At the DFT (r2SCAN) level, the (100) surface of VO2 (space group C2) shows a surface energy per unit area of 0.82 J m⁻².
According to DFT (r2SCAN), the (114) surface of chalcopyrite CdSnP2 (space group I-42d) has a surface energy per unit area of 0.80 J m⁻².
According to DFT (r2SCAN), the double perovskite NaLa2TaO6 (1 1 -3) surface has a surface energy per unit area of 0.97 J m⁻².
According to DFT (r2SCAN), the (021) surface of Cu2MnS3 (space group Fdd2) has a surface energy per unit area of 0.55 J m⁻².
According to DFT (r2SCAN), the Zr3Rh (4 1 1) surface (space group I-42m) has a surface energy per unit area of 1.77 J m⁻².
According to DFT (r2SCAN), the CaZnSiO4·H2O (0 1 0) surface (space group Cc) has a surface energy per unit area of 0.70 J m⁻².
According to r2SCAN+rVV10, the ZnBeO2 (1 1 0) surface (space group Pna21) has a surface energy per unit area of 1.55 J m⁻².
At the r2SCAN+rVV10 level, the Y3NbO (1 1 0) surface (space group Pm-3m) shows a surface energy per unit area of 1.52 J m⁻².
According to DFT (r2SCAN), the (131) surface of La6CoHg2 (space group Amm2) (no spin) has a surface energy per unit area of 0.78 J m⁻².
At the DFT (r2SCAN) level, the Pr2GeAs (1 0 1) surface (space group Cmcm) shows a surface energy per unit area of 0.77 J m⁻².
At the r2SCAN+rVV10 level, the Si2TeSe (0 1 2) surface (space group Pm) shows a surface energy per unit area of 0.37 J m⁻².
At the DFT (r2SCAN) level, the GaAlO2 (0 1 1) surface (space group Ima2) shows a surface energy per unit area of 0.72 J m⁻².
According to DFT (r2SCAN), the AgZnInSe3 (1 1 0) surface (space group I-42d) has a surface energy per unit area of 0.35 J m⁻².
At the DFT (r2SCAN) level, the (101) surface of BaZrTe3 (space group Pnma) (remark: may be polar) shows a surface energy per unit area of 0.50 J m⁻².
At the DFT (r2SCAN) level, the Hf6C5 (1 3 1) surface (space group C2/m) shows a surface energy per unit area of 2.00 J m⁻².
According to DFT (r2SCAN), the Fe8Co2Si (1 1 0) surface (space group C2/m) has a surface energy per unit area of 2.61 J m⁻².